DFT results

BEEF-vdW run on Ni5Pt3Sn8 (C2/m) (remark: doubtful: it includes the strain energy of another functional's geometry) finished: enthalpy of mixing ΔH_mix from the P63/mmc end members PtSn and NiSn = -2.488 meV atom⁻¹